Calculated properties

Formula	Case	Theory	Remark	Result
fluorine-passivated Si(100)-2×1 surface with one fluorine atom on each dimer atom	etch step (*Si)2(*SiF)SiF + MeOH(g) → (*Si)2(*SiF)Si(OCH3) + HF(g) (MeOH replacing F), cell area 1.18 nm²	HSE06-D3(BJ)//r2SCAN+rVV10	not checked against measurements	E$_{ads}$ = E(surface + reactant) − E(surface) − E(reactant) -0.47 eV; energy of the separated products relative to the separated reactants 0.10 eV; ΔE (separated reactants → adsorbed products) -0.40 eV; energy required to desorb the volatile reaction product 0.50 eV
ligand dissociation AlH$_{2}$(N(CH$_{3}$)$_{3}$)* → AlH$_{2}$* + N(CH$_{3}$)$_{3}$* on the Al/Rh-terminated (110) facet of RhAl	-	rev-vdW-DF2	this method puts whole depositions too far uphill	reaction energy with each species adsorbed separately 0.22 eV
free-standing (110) slab of polar orthorhombic (Pca21) ZrO$_{2}$ with 8 cation layers	polar axis ∥ c, uncapped, with in-plane lattice relaxation, areas quoted as cut	r2SCAN+rVV10	not checked against measurements	projection of the mid-slab polar displacement onto its bulk direction, normalized by the bulk magnitude 94 %; magnitude of the in-plane relative cation–anion displacement in the middle of the slab 0.273 Å; absolute out-of-plane polar displacement of the cations with respect to the anions at mid-film 0.000 Å
yttrium and molybdenum co-doped tetragonal-phase ZrO$_{2}$ (P42/nmc), at 12.5% and 6.25% of cation sites, respectively	σ = 0, single SQS configuration, Zr$_{26}$Y$_{4}$Mo$_{2}$O$_{64}$	PBEsol	the same calculation in r2SCAN+rVV10 missed its lab check	energy above the polar orthorhombic phase (Pca2_1) -27.3 meV per formula unit
Cu3Au-type VIr$_{3}$	-	r2SCAN with spin–orbit coupling	not checked against measurements	ballistic-limit conductance per cross-sectional area, current crossing the (001) plane 0.690 ×10¹⁵ S/m²; ballistic-limit conductance per cross-sectional area, current crossing the (110) plane 0.665 ×10¹⁵ S/m²; ballistic-limit conductance per cross-sectional area, current crossing the (111) plane 0.680 ×10¹⁵ S/m²; orientation-averaged ballistic conductance per unit area 0.675 ×10¹⁵ S/m²
CH$_{3}$CHCH$_{3}$(ads) → CH$_{3}$CCH$_{3}$(ads) + H(ads) on C54-TiSi$_{2}$(131) (Si/Ti termination, a < b < c)	-	optB88-vdW//rev-vdW-DF2	not checked against measurements	reaction energy with each species adsorbed separately 0.28 eV
InGaZnO$_{4}$ quenched into the amorphous state at 3 K ps⁻¹	H atom (of a hydroxyl; nearest O at 0.990 and 1.76 Å; its O has In at 2.17 Å (which has 6 O), In at 2.18 Å (6 O), In at 2.37 Å (4 O)) at interstitial H (charge -1; as a hydroxyl; nearest metals Zn at 2.2 Å, In at 2.6 Å, Ga at 2.6 Å, In at 2.7 Å and In at 2.8 Å)	r2SCAN	such values missed their lab check, which had only other elements; a learned potential made the glass; metals trap two of the electrons, and in HSE06 such forms are almost never as stable as charge +1; includes a lasting rearrangement of the glass	electric quadrupole coupling constant C_Q of the ²H nucleus 0.216 MHz; asymmetry parameter η of the electric field gradient tensor 0.10
alpha-alumina	C$_\text{i}$, charge +1, spin 1/2, about C1 symmetry, nucleus: O with 4 Al at 1.86 to 1.91 Å, 2.36 Å from the atom with the most spin	HSE06	this charge is never the stable one	smallest-magnitude principal value of the ¹⁷O hyperfine tensor -9.66 MHz; intermediate-magnitude principal value of the ¹⁷O hyperfine tensor -10.2 MHz; largest-magnitude principal value of the ¹⁷O hyperfine tensor -20.9 MHz; core-polarisation term of the isotropic ¹⁷O HFCC 2.29 MHz